Simulation summary

DD-r²SCANH gives a neutral Ba vacancy (site 2 of 2) in Ba2CN2BrI (Cm) (28-atom cell) a theoretical widest DOS gap near the Fermi level EF of 3.811 eV, a theoretical energy gap between occupied and unoccupied states of 1.317 eV, a cell spin magnetic moment of 2 μB and a largest atomic spin magnetic moment of 0.452 μB.
DFT-r2SCAN gives the ZrPtCuAl(110) surface (F4̄3m) (8.9 Å thick) an average nearest-neighbor distance ⟨dNN⟩ of 2.616 Å, a distance between the top and bottom atomic planes of the slab of 7.069 Å and a min. internuclear distance of 2.547 Å.
TASK predicts that BaLaZrTiN₅ (I4/mmm) has a density of states within about 0.4 eV of the Fermi energy of 0.511 states/eV per atom.
mTASK predicts that the BaCuAs(001) surface (P2₁3) (16.5 Å thick) has an electron affinity of 0.76 eV.
DFT-PBEsol gives the NiAu₄(110) surface (I4/m) (4.5 Å thick) a workfunction of 5.37 eV.
HISS gives Zr(La) in SrLaY₂Co (P2/m) (1-in-6 replacement) a density of states within about 0.4 eV of the Fermi energy of 0.840 states/eV per atom.
BEEF-vdW predicts that Pt(Pd) (next to 8 Pd, 1 Ru and 5 Ti) in Ti₃RuPd₄ (P4/mmm) (1-in-16 replacement) has a density of states within about 0.4 eV of the Fermi energy of 0.584 states/eV per atom.
r²SCAN+SOC predicts that Li(Ru) in WC-type RuB (1-in-18 replacement) has a density of states within about 0.4 eV of the Fermi energy of 0.301 states/eV per atom.
DFT-HSE06 gives N(O) in Sc₉In₃O₂ (P3̄m1) (1-in-4 replacement) an energy of substitution of 1.55 eV.
DFT-HSE06 predicts that the In₂Ga₂AlSb₅(100) surface (I4̄m2) (8.9 Å thick) has a theoretical electronic band gap of 1.16 eV.
DFT-r2SCAN gives Mn substituting for Ti in TiCu2Al (Fm-3m) (1 in 8) an energy of substitution of 0.63 eV.
HSEsol+SOC gives NiGe (P4/nmm) a theoretical electronic band gap of 0.00 eV.